With TASK, we obtain for an O vacancy with added Cl near the interface of amorphous HfO2 on amorphous In2O3 (1.0 Å into the amorphous HfO2 from interface 1) (remark: one site in one model; includes a wider rearrangement of the stack; the same calculation in HSE06 missed its lab check) a transition level above valence band of amorphous In2O3 (+3/+1) of 0.07 eV.